Calculated properties

Sr2AlGeP (P21/m) by GGA-PBEsol → K_0 35 GPa
β-arsenic telluride (R-3m, no. 166), bismuth substitutional on tellurium (Bi_Te) (6-fold site), site fraction 1/21 by HSE06+D3(BJ) → computed HOMO-LUMO gap 0.000 eV